r2SCAN on r2SCAN+rVV10 geometries run on half-monolayer (2×1) phase of O in triply coordinated sites on Mo(110), surface Mo atom (bonded to O, H and 10 Mo; 1.2 Å below the adsorbate-free surface's top heavy atom; one of 2 alike) beside the adsorbed product of the step H2 → H* + H* (H2 dissociates at a bond to H), adsorbate coverage of 0.89 per nm² (remark: the product may have lower forms) finished: ground-state q_Bader(Mo) = 0.47 e, Bader charge on core-ionised Mo, counting the hole's positive charge = 0.02 e